First-principles data

Crystal, Space group, System, Theory, Remark, Result
CuIn2Bi2, C2/c, -, GGA-PBEsol, -, density of states within about 0.4 eV of the Fermi level 0.384 states/eV per atom
Cd2ZnSeTe2, I-4m2, "(100) surface, 11.0 Å film", GLLB-SC, -, theoretical smallest direct gap 2.152 eV
Mg2AgGaTe4, I-42m, "Sn_{Ga} defect, sublattice concentration 1/4", SG4, -, substitution energy 0.89 eV
monoclinic yttria, C2/m, "Cd_{Y} defect (site 1 of 3), sublattice concentration 1/18", HSE06 hybrid DFT, doubtful: it includes the strain energy of another functional's geometry, substitution energy 9.01 eV
CaLa2SbN, P4/mmm, "neutral Vac_{La} defect, 30-atom supercell, referenced to the pure elements", GAM, doubtful: it includes the strain energy of another functional's geometry, defect formation energy 0.32 eV
ScFe4Si2(001) surface, P42/mnm, thickness t = 7.4 Å, HSE06 hybrid DFT, doubtful: it includes the strain energy of another functional's geometry, surface energy 1.69 J/m2
YAl6, P4/nbm, "Sr_{Y} defect, sublattice concentration 1/4", HSE06 hybrid DFT, -, substitution energy 1.14 eV
MgSc2Hf, P4/mmm, -, SevenNet-0 (machine-learned potential), without LO-TO splitting, top optical phonon 164 cm-1
hafnium digermanide, P3212, -, r²SCAN+SOC, -, density of states within about 0.4 eV of the Fermi level 0.341 states/eV per atom
SiSn, Pnnm, "(110) surface, 9.8 Å film, hydrogen-capped", mBEEF, -, theoretical band gap 1.42 eV
Na9Ag3Sb4O16, P2, -, HSE06 hybrid DFT, -, mean electron mass 0.38 m_e
Sr2Ga2Al, C2/m, "(010) surface, 4.6 Å film", GGA-PBEsol, -, mean distance to the nearest neighbour 2.770 Å; distance between the film's outermost nuclei 3.643 Å; shortest distance between two atoms 2.358 Å
Ba3RhC3N3, P63/m, "Al_{C} defect, sublattice concentration 1/12", HSE06 hybrid DFT, doubtful, theoretical widest gap near the Fermi level 0.788 eV; net spin moment of the cell 1 μB
spinel magnesium orthosilicate, -, "Be_{Si} defect, sublattice concentration 1/4", PET-OMat-S (machine-learned potential), -, substitution energy 6.06 eV
CaPd2Sn, -, "thin film exposing the (001) face, about 11 Å thick, orientation given in the ordered crystal's axes, with strontium in place of the outermost calcium", r2SCAN meta-GGA, -, density of states within about 0.2 eV of the Fermi level 0.377 states/eV per atom
Y2AuCuSi2, P-6m2, "Pt_{Cu} defect, sublattice concentration 1/4", r²SCAN+rVV10, -, density of states within about 0.4 eV of the Fermi level 0.365 states/eV per atom
Ba3Ir4Ge16, Fmmm, "neutral Vac_{Ge} defect (site 1 of 4), 46-atom supercell, referenced to the pure elements", GGA-PBEsol, -, defect formation energy 0.81 eV
Ba2Sr2Au2O, I4/mmm, -, MACE-MPA-0 (machine-learned potential), -, bulk modulus 29 GPa
La2Ir2Cu(100) surface, Immm, thickness t = 8.6 Å, HSE06 hybrid DFT, doubtful: it includes the strain energy of another functional's geometry, surface energy 1.11 J/m2
Y2Sc5N7(100) surface, C2/m, thickness t = 10.2 Å, GGA-PBEsol, -, theoretical band gap 0.46 eV
zinc-blende InP, -, "Er replacing In, 1 in 16", HISS, -, theoretical gap between filled and empty levels 2.036 eV; net spin moment of the cell 3 μB; largest spin moment on one atom 3.014 μB
MgPtO3, R3c, "In substituting for Mg, 1 in 8", SCAN, "doubtful: the moment doesn't fit the electron count, so bands are partly filled on this k-mesh", net spin moment of the cell 0.587 μB; largest spin moment on one atom 0.057 μB
cobalt(II) selenide, P-3m1, "neutral Vac_{Se} defect, supercell of 36 atoms, under cobalt-rich conditions", rVV10, -, defect formation energy 2.67 eV
RbSb(010) surface, P21/c, thickness t = 14.3 Å, GGA-PBEsol, -, surface energy 0.35 J/m2